First-principles data

Within r2SCAN+rVV10, tetragonal Mg2 P4 Si1 Sn1 in I-4 is found to have a density of 2.92 g/cm³, an energy above competing phases of 4 meV/atom and a cohesive energy of 3.72 eV/atom. Within DFT-r2SCAN, triclinic As7 Ni7 Rh1 S1 Se8 in P1 is found to have a density of 6.96 g/cm³, an energy above competing phases of 23 meV/atom, a cohesive energy of 3.74 eV/atom and a states at Fermi level of 0.35 per eV per atom. triclinic In2 O9 Ti4 in P-1 was studied in r2SCAN+rVV10, where its mean surface energy of the equilibrium shape equals 0.43 J/m², its share of the equilibrium shape on its main form of face equals 63 %, its flatness of the equilibrium shape equals 3.6, its elongation of the equilibrium shape equals 1.02, its sphericity of the equilibrium shape equals 0.67 and its formation energy of a 5 nm particle equals -2.768 eV per atom. Within DFT-r2SCAN, the neutral V_O defect in orthorhombic Ba1 Mn2 O12 Sr3 Ti2 in Pmmm (O-rich) is found to have a defect formation energy of 2.2 eV. Within the study of a defect (r2SCAN+rVV10, along one configuration coordinate), the As_Se defect in epsilon-indium(II) selenide is found to have a defect's Huang-Rhys factor of 15.1 and a room-temperature width of the acceptor's emission band of 0.26 eV. triclinic B1 Mg4 O16 Ti7 in P1 was studied in r2SCAN+U, where its energy of formation equals -3.0 eV per atom. Within the study of doping limits (r2SCAN+rVV10, against HSE06's band edges), Ca3Te2Se in P63/mmc is found to have a p-type doping limit above the valence-band top of -0.62 eV, a n-type doping limit below the conduction-band bottom of -0.83 eV and a higher doping limit of -0.62 eV. cubic O6 Rb1 Ru2 in Fd-3m was studied in DFT-r2SCAN, where its bulk modulus equals 126 GPa.